With DFT (r2SCAN), we obtain for Nb3N (Pnma) a density ρ of 8.04 g cm⁻³, a formation energy with respect to competing phases of 76 meV/atom, an E_coh of 6.73 eV/atom and a DOS at the Fermi level of 0.30 per eV per atom.
With r2SCAN+rVV10, we obtain for Ca3SnSe4 (calcium tin selenide) (Pmmm, orthorhombic) a density ρ of 4.38 g cm⁻³, a formation energy with respect to competing phases of 30 meV/atom and an E_coh of 4.46 eV/atom.